Simulation summary

HSE gives substitutional defect Ag_Pt in an unsupported 1T-PtSe2 sheet one monolayer thick (remark: such sites, shapes and spins missed their lab check) a shortest Ag–Se bond length, charge state +1 of 2.55 Å, an Ag Bader charge, charge state +1 of 0.34 e, an overall spin moment when the charge is 0 of 1 μB, a shortest Ag–Se bond length, charge state 0 of 2.53 Å, an Ag Bader charge, charge state 0 of 0.38 e and a shortest Ag–Se bond length, charge state -1 of 2.51 Å.